Simulation summary

With transition-state theory on r²SCAN+rVV10 (no better than guessing on published processes), we obtain for the initial uptake of tricarbonyl(cycloheptatriene)molybdenum after the inhibitor 3-hexyne (100 Pa; a layer with a one-molecule gap in each cell wherever it stays) on clean Mo(110) vs. a-Si₃N₄, σ(NH₂) = 4.3 nm⁻², σ(NH) = 4.3 nm⁻² (precursor at 10 Pa) (remark: this method missed its lab check on sticking probabilities; first steps on ideal surfaces, not a film's selectivity; one patch of a glass that a learned potential made; the slab has a lower form; this approach missed its lab check on selectivity; uptake on Mo(110) is rough) a log10 of the Mo(110)/Si₃N₄ uptake rate ratio at 150 °C of 13.5, a log10 of the Mo(110)/Si₃N₄ uptake rate ratio at 250 °C of 12.0 and a log10 of the Mo(110)/Si₃N₄ uptake rate ratio at 350 °C of 11.0.